| Formula | Space group | Method | Result |
|---|---|---|---|
| Ba2NiCrO6 | Fm-3m, cubic | r²SCAN+U | theoretical least direct gap 1.01 eV |
| Hf2Ni2Sn | Pm, monoclinic | r2SCAN | volume 17.8 Å³ per atom |